Calculated properties

Q: What does DFT-r2SCAN give for a Sn dopant on an In site adjacent to a N dopant on an O site in ZnGaInO4 [P2/m, #10] (an ordered alloy) (remark: N_O–Sn_In(+5) may not be converged)?
A: The (5+/1+) defect level above the top of the valence band is -0.20 eV.

Task: estimate the DFT-r2SCAN result for Cd on Ga's site next to P on N's site in wurtzite GaN [P63mc] (remark: Cd_Ga–P_N can rearrange into a lower defect).
Answer: metastable (1+/0) defect level above the top of the valence band 0.00 eV